{"compound": "BaSrMg2Bi4", "space_group": "I4mm", "system": "Pb substituting for Bi (site 2 of 3), 1 in 20", "method": "DFT-LDA", "remark": "doubtful", "total spin moment ms of the cell [Bohr magnetons]": 0.174, "maximum site-projected spin moment [Bohr magnetons]": 0.010}
{"compound": "CdHg2Te3(110) slab", "space_group": "F222, no. 22", "system": "d_slab = 9.0 Å", "method": "HSE06 hybrid DFT", "calculated band gap [eV]": 0.00}